Compound; Space group; Functional; Mean atomic volume [Å³/atom]
Zr₈Rh; I4/mmm; r2SCAN; 21.6
InAl₂N₃; Cc; r2SCAN+D3(BJ); 11.8
Ag2CdSiS2Se2; Fmm2; r2SCAN+rVV10; 23.6
CsCuCdSe2; Cmme; HSE06; 30.9
SrSn₂Se₃; P3̄m1; PBEsol; 27.9
K2ICl; P4/mmm; LDA; 34.6
W₂Mo; I4/mmm; EAM (force field); 15.9
LaAu₂Ag₂; I4/mmm; PET-OMAD-S (machine-learned potential); 21.4